Calculated properties

| Compound | Symmetry | System | Functional | Remark | Theoretical E_gap [eV] |
|---|---|---|---|---|---|
| Sr₂RuPbO₆ | I4/m | - | DFT (PBE) | - | 0.00 |
| GeSb₂Se₄ | I4̄m2 | P = 1 GPa | HSE03 | doubtful: the step to a band edge, which was taken from another method's bands, may not hold here | 0.00 |
| Sc5GaN6 | P4/mmm | +2% biaxial strain in the (001) plane, other dimensions held | DFT (PBE) | doubtful: the gap is so narrow that the bands may be crossed or inverted | 0.11 |
| In₃GaSe₄ | P3m1 | under biaxial strain of -1% in the (0001) plane | HSE06@PBE | - | 1.16 |